Task: estimate the HSE06 ΔSCF on r2SCAN+rVV10 geometries result for a surface Hf atom (bonded to 6 O, and to N of the adsorbate; 1.4 Å below the adsorbate-free surface's top heavy atom; one of 2 alike) beside reacted W(NtBu)2(NMe2)2 (turned into C12H31N4OW (with OH from the slab, on Hf and O)) on surface-hydroxylated m-HfO2(-111) (2.3 OH_t and 2.3 OH_br per nm²) (adsorbate coverage of 0.57 per nm²) (remark: its lab check passed, but had no case like this; other products may be lower; less sure for a transition metal in a compound).
Answer: binding energy offset of the hafnium 4f7/2 photoemission peak from the substrate's own peak 0.07 eV

Q: What does PBEsol ΔSCF on r2SCAN+rVV10 geometries give for a Hf atom (bonded to 4 N, and to 2 O of the surface) of intact adsorbed Hf(NMe2)4 on clean (010) surface of β-Ga2O3 (adsorbate coverage of 0.73 per nm²) (remark: not checked against measurements; the surface is metastable, as it has a lower form; partly dissociated, with a bond stretched by over 18%; a bond of the surface opens; less sure for a transition metal in a compound)?
A: The shift of the Hf 4f7/2 core-electron binding energy (CEBE) from that of Hf bonded to 4 N in an isolated Hf(NMe2)4 molecule is 2.02 eV.

Q: What does PBEsol ΔSCF on r2SCAN+rVV10 geometries give for a Hf atom (in C8H25HfN4; bonded to 4 N, and to 2 F of the surface) of reacted Hf(NMe2)4 (turned into C8H25HfN4 (with H from the slab, on F)) on GaN(10-10), with one F on each top Ga and one H on each top N (adsorbate coverage of 1.01 per nm²) (remark: not checked against measurements; other products may be lower; less sure for a transition metal in a compound)?
A: The shift of the Hf 4f7/2 core-electron binding energy (CEBE) from that of Hf bonded to 4 N in an isolated Hf(NMe2)4 molecule is 1.54 eV.

Q: What does r2SCAN ΔSCF on r2SCAN+rVV10 geometries give for a Hf atom (in Cl3Hf; bonded to 3 Cl, and to 3 O of the surface) of reacted HfCl4 (split into Cl3Hf (on O and Y) and Cl (on Y)) on hydroxylated bixbyite Y2O3(111), with 3.1 bridging OH per nm² (coverage 0.52 per nm²) (remark: not checked against measurements; other products may be lower; less sure for a transition metal in a compound)?
A: The ΔBE(Hf 4f7/2) vs. gas-phase HfCl4 (reference Hf bonded to 4 Cl) is -4.03 eV, the initial-state part of BE(Hf 4f7/2) − BE(4f7/2 of Hf bonded to 4 Cl in HfCl4 gas) is -2.90 eV and the final-state effect on the Hf 4f7/2 core-electron binding energy shift from Hf bonded to 4 Cl in gaseous HfCl4 is -1.13 eV.

Task: estimate the PBEsol ΔSCF on r2SCAN+rVV10 geometries result for a Hf atom (in C11H24HfN3; bonded to 3 N and 5 C, and to O of the surface) of reacted HfCp(NMe2)3 (turned into C11H24HfN3 (with H from the slab, on O)) on β-Si3N4(0001) surface with 6.0 OH and 6.0 NH groups per nm² (adsorbate coverage of 0.67 per nm²) (remark: not checked against measurements; the surface is metastable, as it has a lower form; other products may be lower; less sure for a transition metal in a compound).
Answer: shift in Hf 4f7/2 binding energy from that of Hf bound to 3 N and 5 C in tris(dimethylamido)cyclopentadienylhafnium vapour 0.64 eV

Task: estimate the PBEsol ΔSCF on r2SCAN+rVV10 geometries result for a Hf atom (in HfI3; bonded to 3 I, and to 4 Si and 3 Co of the surface) of reacted HfI4 (split into HfI3 (on Co and Si) and I (on Co and Si)) on bare CoSi2(111) slab whose topmost trilayer is Si–Co–Si (adsorbate coverage of 0.91 per nm²) (remark: not checked against measurements; other products may be lower; less sure for a transition metal in a compound).
Answer: XPS chemical shift of Hf 4f7/2 vs. Hf bonded to 4 I in HfI4(g) (adsorbate-free surface work function added) -2.48 eV

Task: estimate the r2SCAN ΔSCF on r2SCAN+rVV10 geometries result for a Hf atom (in C13H17HfO; bonded to O and 10 C, and to O of the surface) of reacted Hf(MeCp)2Me(OMe) (split into C13H17HfO (on O) and CH3 (on Ru)) on Ru(0001) with one hcp-bound O atom per four top-layer Ru atoms (2×2 periodicity) (adsorbate coverage of 0.57 per nm²) (remark: not checked against measurements; other products may be lower; less sure for a transition metal in a compound).
Answer: core-level Hf 4f7/2 binding-energy shift (relative to Hf bonded to O and 11 C in gaseous Hf(MeCp)2Me(OMe), after adding the adsorbate-free surface's work function) 0.49 eV, initial-state part of the Hf 4f7/2 shift (relative to Hf bonded to O and 11 C in gaseous Hf(MeCp)2Me(OMe), after adding the adsorbate-free surface's work function) 2.15 eV and final-state (screening) part of the Hf 4f7/2 shift (relative to Hf bonded to O and 11 C in gaseous Hf(MeCp)2Me(OMe), after adding the adsorbate-free surface's work function) -1.66 eV

Q: What does RPBE ΔSCF on r2SCAN+rVV10 geometries give for a Hf atom (bonded to 4 F, and to 3 N of the surface) of intact adsorbed HfF4 on (111)-oriented TiN with one NH on every N site of the next growth layer (adsorbate coverage of 1.08 per nm²) (remark: not checked against measurements; an idealized termination; less sure for a transition metal in a compound)?
A: The XPS chemical shift of Hf 4f7/2 vs. Hf bonded to 4 F in HfF4(g) (adsorbate-free surface work function added) is -6.32 eV.

Task: estimate the RPBE ΔSCF on r2SCAN+rVV10 geometries result for a Hf atom (bonded to 4 I, and to 3 Co of the surface) of intact adsorbed HfI4 on bare Co(0001) (coverage 1.19 per nm²) (remark: not checked against measurements; about the mean of a spin-split line; less sure for a transition metal in a compound).
Answer: XPS chemical shift of Hf 4f7/2 vs. Hf bonded to 4 I in HfI4(g) (adsorbate-free surface work function added) -2.77 eV

Task: estimate the PBEsol ΔSCF on r2SCAN+rVV10 geometries result for a Hf atom (bonded to 4 N, and to N of the surface) of intact adsorbed Hf(NMe2)4 on AlN(10-10) fully covered with Al-NH2 and N-H groups (one NH2 per top Al, one H per top N) (adsorbate coverage of 1.08 per nm²) (remark: not checked against measurements; less sure for a transition metal in a compound).
Answer: shift of the Hf 4f7/2 core-electron binding energy (CEBE) from that of Hf bonded to 4 N in an isolated Hf(NMe2)4 molecule -1.32 eV

Q: What does r2SCAN ΔSCF on r2SCAN+rVV10 geometries give for a Hf atom (in C4H12HfN2; bonded to 2 N, and to 4 O of the surface) of the adsorbed product of the step O-H* + O-Hf(NMe2)3* → (O)2Hf(NMe2)2* + HNMe2 (earlier: Hf(NMe2)4 binds at O-H and loses NMe2 as HNMe2) on hydroxylated monoclinic ZrO2(-111) surface (4.5 bridging OH/nm²) (adsorbate coverage of 0.75 per nm²) (remark: not checked against measurements; the product may have lower forms; less sure for a transition metal in a compound)?
A: The shift of the Hf 4f7/2 core-electron binding energy (CEBE) from that of Hf bonded to 4 N in an isolated Hf(NMe2)4 molecule is -0.26 eV, the initial-state core-level binding-energy shift of Hf 4f7/2 relative to Hf bonded to 4 N in TDMAH gas is 0.65 eV and the final-state (screening) contribution to the Hf 4f7/2 core-level shift relative to Hf bonded to 4 N in gaseous Hf(NMe2)4 is -0.91 eV.

Task: estimate the HSE06 ΔSCF on r2SCAN+rVV10 geometries result for a Hf atom (bonded to 4 O, and to O of the surface) of intact adsorbed Hf(OMe)4 on NH2-, OH- and NH-terminated amorphous Si2N2O (1.7, 3.4 and 3.4 per nm², respectively) (adsorbate coverage of 0.85 per nm²) (remark: not checked against measurements; one small patch, and a learned potential made the glass; the surface is metastable, as it has a lower form; less sure for a transition metal in a compound).
Answer: ΔBE(Hf 4f7/2) relative to Hf coordinated to 4 O in gaseous Hf(OMe)4 -0.27 eV